Simulation summary

| Crystal | Space group | System | Functional | Remark | Result |
|---|---|---|---|---|---|
| H_i defect in amorphous Sn-Zn oxide, cation ratio Sn:Zn = 1:2 | - | 154-atom sample no. 4 | r2SCAN meta-GGA | a learned potential made the glass; not checked against measurements; the RPA puts such levels lower in energy | transition level below conduction band (+1/-1, between each charge's most stable site, counting only the hydride at -1) -1.12 eV; transition level below conduction band (+1/-1, between each charge's most stable site) -0.89 eV |
| 4H-SiC(0001) with one H on each top Si atom | - | recoil ejection of C from the surface, kick along the outward normal to the C atom, which has 4 C-Si bonds to the surface and lies 2.10 Å below the highest atom, 0.98 nm² cell at 0 K | r2SCAN meta-GGA | - | mean length of its C-Si bonds to the surface (before the kick) 1.88 Å |
| amorphous ternary oxide containing indium and gallium in a mole ratio of 2 to 1 | - | Ga atom (with a share of the trapped electrons; neighbours O at 1.80, 1.85 and 1.86 Å; nearest metal In at 2.63 Å; 3.66 Å from the defect) at interstitial H (charge -1; as a hydroxyl; nearest metals In at 2.6 Å, In at 2.6 Å, In at 2.6 Å, Ga at 2.8 Å and In at 2.9 Å) | r2SCAN meta-GGA | not checked against measurements; a learned potential made the glass; it may ionize in a larger cell; metals trap two of the electrons, and in HSE06 such forms are almost never as stable as charge +1; without the cell's charged background, about 0.2 eV higher per unit of positive charge; with the core hole its sign may differ | initial-state Ga 1s binding-energy shift (relative to its element's mean in the defect-free film) -0.04 eV; initial-state Ga 1s binding-energy shift (relative to the same atom without the defect) 0.10 eV |
| monoclinic HfO2 | P21/c | F on O's site next to Mg on Hf's site, charge 0, spin 1/2, on the O site with 3 Hf at a mean 2.08 Å, about C1 symmetry, nucleus: O with 3 Hf at 2.04 to 2.18 Å, 2.64 Å from the atom with the most spin | DD-PBE0 on HSE06 geometries | this charge is never the stable one; the sign means little, as η is near 1 | quadrupole coupling eQVzz/h of ¹⁷O 1.47 MHz |